First-principles data

compound, space group, system, theory, remark, result
rocksalt NbC, -, -0.75% axial strain in the [001] direction, MEAM (force field), -, elastic strain energy 0.872 meV/atom; uniaxial stress (tension positive) -3.169 GPa
MgCdS2, P3m1, +3% uniaxial strain along [0001], PET-OMAD-S+D3(BJ) (machine-learned potential), -, elastic strain energy 3.899 meV/atom; uniaxial stress (tension positive) 1.898 GPa
trigonal GaAlBAs3, "P3m1, No. 156", "biaxial ε_∥ = +2%, (11-20) plane", PET-OMat-S (machine-learned potential), -, "elastic strain energy 8.236 meV/atom; average in-plane normal stress (+ tensile, − compressive) 3.160 GPa"
hexagonal ScAuGe, "P63mc, No. 186", "biaxial ε_∥ = -4.5%, (0001) plane", DFT (PBEsol), -, "elastic strain energy 69.33 meV/atom; average in-plane normal stress (+ tensile, − compressive) -13.94 GPa"
1T-SnSSe, -, "biaxial ε_∥ = +3%, (0001) plane", r²SCAN+D3(BJ), -, "elastic strain energy 18.27 meV/atom; average in-plane normal stress (+ tensile, − compressive) 3.815 GPa"
hcp Mg, "P63/mmc, No. 194", "biaxial ε_∥ = +1.5%, (0001) plane", DFT (PBEsol), doubtful, elastic strain energy 2.603 meV/atom
Ag, -, sheared by +4.5% between the [110] and [001] axes, EAM (force field), -, elastic strain energy 6.156 meV/atom; stress in shear 2.564 GPa
alpha-Ti, -, "biaxial ε_∥ = -1.6%, (0001) plane", GFN1-xTB (tight binding), -, "elastic strain energy 8.114 meV/atom; average in-plane normal stress (+ tensile, − compressive) -4.630 GPa"